Within rev-vdW-DF2, SiH4 adsorbed on bare NiSi(010), in the setting Pnma, whose b is the shortest axis (coverage 0.89 per nm², intact) (remark: the thin slab distorts; the surface is metastable, as it has a lower form; at best metastable, as a reacted form is lower in r2SCAN+rVV10) is found to have a shortest adsorbate–surface Si–Ni distance of 2.31 Å.